First-principles data

low-density non-crystalline InGaZnO4 (mass density 5.53 g/cm³), O atom (bonded to 3 In and 1 Zn; 2.83 Å from the defect) at interstitial H (charge -1; as H on metal; nearest metals In at 1.9 Å, In at 2.3 Å, Ga at 3.2 Å, In at 3.2 Å and In at 3.3 Å)
functional: HSE06 on r²SCAN geometries
remark: such values missed their lab check; a learned potential made the glass; usually not the lowest form at this charge
C_Q(¹⁷O): 1.98 MHz